Q: What does DFT-r2SCAN give for LiPd2Al4 in R-3m?
A: The 450 nm reflectance is 30 %, the 550 nm reflectance is 52 %, the 633 nm reflectance is 85 % and the 650 nm reflectance is 86 %.

Task: estimate the DFT-r2SCAN result for Ba2SrAl2Ge2 in Immm.
Answer: 450 nm reflectance 44 %, 550 nm reflectance 42 %, 633 nm reflectance 44 % and 650 nm reflectance 44 %

Task: estimate the DFT-r2SCAN result for YMg2 in Fd-3m.
Answer: 450 nm reflectance 51 %, 550 nm reflectance 50 %, 633 nm reflectance 45 % and 650 nm reflectance 49 %

Task: estimate the DFT-r2SCAN result for Sc2Pt9Au in P4/mmm.
Answer: 450 nm reflectance 63 %, 550 nm reflectance 63 %, 633 nm reflectance 58 % and 650 nm reflectance 56 %

Task: estimate the DFT-r2SCAN result for Ti2TaCu in P4/mmm.
Answer: 450 nm reflectance 52 %, 550 nm reflectance 54 %, 633 nm reflectance 64 % and 650 nm reflectance 65 %

Q: What does DFT-r2SCAN give for BaPdRuO6 in P312?
A: The 450 nm reflectance is 25 %, the 550 nm reflectance is 24 %, the 633 nm reflectance is 32 % and the 650 nm reflectance is 32 %.

Task: estimate the DFT-r2SCAN result for SrMg2Au4Zn in R-3m.
Answer: 450 nm reflectance 73 %, 550 nm reflectance 64 %, 633 nm reflectance 67 % and 650 nm reflectance 68 %

Task: estimate the DFT-r2SCAN result for Rh3Ir2Cu in P4/mmm.
Answer: 450 nm reflectance 74 %, 550 nm reflectance 79 %, 633 nm reflectance 78 % and 650 nm reflectance 78 %